DFT results

Crystal	Symmetry	System	Functional	Result
Rb₂O₂ (rubidium peroxide)	Immm, orthorhombic	carriers: electrons	a thermal average over PBEsol's bands (fitted to HSE06's)	electrons' conductivity mass on HSE06's bands 0.712 mₑ
Cu₄Pd₄Ba₅	R3̄m, rhombohedral	-	r2SCAN+rVV10	bulk modulus 34 GPa